Simulation summary

InGaZnO$_{4}$ in the amorphous phase, O atom (bonded to 2 In, 1 Ga and 1 Zn; 3.33 Å from the defect) at an O vacancy (charge +2; the missing O was bonded to 3 In and 1 Ga; nearest metals In at 2.2 Å, Ga at 2.4 Å, In at 2.4 Å, In at 2.6 Å and Ga at 3.4 Å) by r2SCAN (remark: not checked against measurements; a learned potential made the glass; without the cell's charged background, about 0.2 eV higher per unit of positive charge; with the core hole its sign may differ) -> initial-state O 1s binding-energy shift (relative to its element's mean in the defect-free film) 0.65 eV, initial-state O 1s binding-energy shift (relative to the same atom without the defect) -0.04 eV
gaseous AuCl(PH3), name: chloro(phosphine)gold by ωB97M-V//ωB97X-D3(BJ) (remark: not checked against measurements; the ion may have a lower form) -> adiabatic electron affinity 0.23 eV, anion vertical detachment energy 1.31 eV
CH$_{3}$CH(CH$_{2}$)OH_ads on ruthenium (0001) by rev-vdW-DF2 -> net Bader charge on the adsorbate -0.24 e, work function change on adsorption (one adsorbate per 1.02 nm²) -1.05 eV, highest harmonic wavenumber of the adsorbate 3577 cm-1
InP (space group F$\bar{4}$3m, no. 216), (110) biaxial tension, equal in-plane strains, zero out-of-plane normal stress by r2SCAN (remark: not checked against measurements) -> ideal biaxial strength (first peak of the true stress) 11.8 GPa, engineering biaxial strain at the peak stress 18 %, ratio of the ideal strength to the biaxial modulus 0.088